DFT results

trigonal ordered Mg0.375Hg0.125Zn0.5S in P3m1 by HSE -> calculated E_gap 2.20 eV
TaW3Mo4 in Pmmm, on the lattice of TaNb3Mo4 by r²SCAN -> calculated E_gap 0.00 eV
Mg3Sc2O6 in R3m by DSH -> calculated E_gap 6.04 eV
CClF3 in Cmc21, at 4 GPa by DD-r2SCANH -> calculated E_gap 11.77 eV
Zr5TiN6 in P-3m1 by HISS -> calculated E_gap 0.00 eV
trigonal VWCN in P3m1, -0.8% uniaxial strain parallel to [11-20] by PBEsol+DMFT -> calculated E_gap 0.00 eV
monoclinic Sn5Pb3Si2 in Cm, cell parameters taken from Sn5Ge3Si2 by GGA-PBEsol -> calculated E_gap 0.00 eV
hexagonal ordered Nb2Si0.5Ge0.5C in P-6m2 by SG4 -> calculated E_gap 0.00 eV
trigonal Ag4CuIn in P3m1 by WC -> calculated E_gap 0.00 eV
tetragonal ScSi2NbO8 in I-4m2 by HSE -> calculated E_gap 4.50 eV
rhombohedral MgAgBr3 in R-3, cell parameters taken from MgAgCl3 by r²SCAN -> calculated E_gap 3.50 eV
K2NaBi in F-43m, on the lattice of K2NaSb by GGA-PBEsol -> calculated E_gap 0.29 eV